DFT results

When Hf(NEtMe)4 adsorbed on a free monolayer of WS2 (coverage 0.72 per nm², intact) is calculated with r2SCAN+rVV10, the shortest nonbonded distance from adsorbate Hf to surface S is 4.00 Å, the largest change in Hf-N bond length on adsorption is 0.018 Å and the largest change in C-N bond length on adsorption is 0.012 Å.